Q: What does ωB97M-V/C-PCM//B3LYP-D4 give for the aqueous cleavage of the Si-H bond of Si(OSiH3)(SiH3)(OH)-H (a cluster model of silicon with oxygen) by HF2⁻ (3 further explicit waters, etchant at 1 mol/L, associative path) (remark: this method missed its lab check)?
A: The activation free energy at 25 °C (largest rise from the reactants or any earlier minimum) is 44.9 kJ mol⁻¹ and the base-10 logarithm of the per-bond Eyring rate in s⁻¹ at 25 °C and an etchant concentration of 1 mol L⁻¹ is 4.9.

Q: What does PBE0-D3(BJ)/SMD//B3LYP-D4 give for the solution-phase Si-Si bond oxidation of Si(SiH<sub>3</sub>)<sub>2</sub>(OH)-SiH<sub>3</sub> (Si cluster model, oxidizer: H<sub>2</sub>SO<sub>5</sub>, solvent: water) (microsolvated by 3 additional waters, 1 M etchant with its components preassociated, oxidation via a stepwise route) (remark: this method missed its lab check)?
A: The activation free energy at 25 °C (largest rise from the reactants or any earlier minimum) is 85.3 kJ mol⁻¹ and the decadic logarithm of the Eyring–Polanyi rate per bond in s⁻¹ at 25 °C with the pre-formed etchant complex at 1 mol dm⁻³ is -2.2.